Calculated properties

| Formula | Space group | Case | Method | Remark | Result |
|---|---|---|---|---|---|
| aqueous cleavage of the Si-B bond of SiH2(OH)-BH3⁻ (a cluster model of boron-doped silicon) by HF2⁻ | - | 1 M etchant, +3 explicit H2O, direct reaction, no adduct formed | r2SCAN-D4/SMD//B3LYP-D4 | this method missed its lab check; continuum solvation is poor at so high a charge | Gibbs energy of the reactant complex relative to the separated reactants (25 °C) 20.0 kJ/mol; Gibbs energy of the first transition state relative to the separated reactants (H transfer, 25 °C) 95.6 kJ/mol; Gibbs energy of the intermediate relative to the separated reactants (with the bond whole, 25 °C) 41.1 kJ/mol; Gibbs energy of the second transition state relative to the separated reactants (Si-F forms and Si-B breaks, 25 °C) 50.4 kJ/mol; Gibbs energy of the product complex relative to the separated reactants (25 °C) -93.0 kJ/mol |
| Cl replacing Mo at the coincidence heterointerface of the tetragonal polymorph of MoSi2, (110) face, and the N-terminated (111) face of TiN | - | solute occupying an Mo site 0.4 Å from the interface plane, one per 0.71 nm², surface cells matched 4:9, rotated by 0.1°, TiN strained 0.9% and 0.6% | r2SCAN | not checked against measurements; an idealized interface, with no sites tried inside the TiN; the solute relaxes over 1 Å off that site | segregation energy from a substitutional site in bulk MoSi2 (negative if bound) -5.00 eV |
| zinc-blende SiGe | F-43m | interstitial Si, an ordered alloy, charge -1, spin 1/2, about C1 symmetry, nucleus: Si with 3 Ge at 2.34 to 2.56 Å and 1 Si at 2.46 Å, part of the defect, 2.55 Å from the atom with the most spin | DD-PBE0 on HSE06 geometries | the state is in doubt; probably depends on the cell's size | net spin on the atom (in its Voronoi cell) 0.131 electrons |
| gaseous GaMe2(GeH3) | - | name: (germyl)dimethylgallium | ωB97M-V//ωB97X-D3(BJ) | - | Ga 4p share of the extra electron's orbital in the relaxed anion 54 %; Ga 4s share of the extra electron's orbital in the relaxed anion 15 %; H 1s share of the extra electron's orbital in the relaxed anion 10 %; C 2p share of the extra electron's orbital in the relaxed anion 5 %; share of the extra electron's orbital in the relaxed anion that lies outside the free atoms' occupied shells 10 %; root-mean-square radius of the extra electron's orbital in the relaxed anion 2.3 Å |
| h-BN-like Al0.75Sc0.25N with 8.33% Ga substitution on the cation sublattice, layers constrained to be planar | - | in-plane lattice fixed to that of wurtzite (0001) at 0% biaxial strain, one Al32Sc12Ga4N48 special quasirandom structure | LDA | not checked against measurements | lattice constant a 3.204 Å; lattice constant c 4.442 Å |
| Mo(C6H6)2-treated amorphous Al2O3 (7.2 OH/nm², Mo(C6H6) adsorbed, C6H6 released) | - | reaction Mo(C6H6)* + H2 → MoH(C6H6·H)*, at a gas pressure of 10 Pa, in a 1.11 nm² simulation cell | transition-state theory on HSE06-D3(BJ)//r2SCAN+rVV10 | not checked against measurements; a lower path may exist; one patch of a glass that a learned potential made; the precursor's own reaction is doubtful; the product can fall back, so it assumes a further step that takes 1 s; the slab has a lower form; with estimated vibrations | log10 of the net rate per site in s⁻¹, ignoring competing reactions (150 °C) -13.1; log10 of the net rate per site in s⁻¹, ignoring competing reactions (250 °C) -12.7; log10 of the net rate per site in s⁻¹, ignoring competing reactions (350 °C) -12.5; log10 of the net rate per site in s⁻¹, ignoring competing reactions (450 °C) -12.3 |
| the gas-phase ion-pair formation e⁻ + MgCp(SMe) → Mg(SMe)⁺ + Cp⁻ + e⁻ | - | - | PBE0-D3(BJ)//ωB97X-D3(BJ) | not checked against measurements | thermochemical threshold energy at 0 K 8.82 eV |
| Ge(100)-(2×1) with one Cl on each dimer atom and adsorbed CO | - | 0.78 intact molecules per nm² | r2SCAN+rVV10 | - | shortest nonbonded distance from adsorbate C to surface Cl 3.52 Å; largest change in C-O bond length on adsorption 0.000 Å |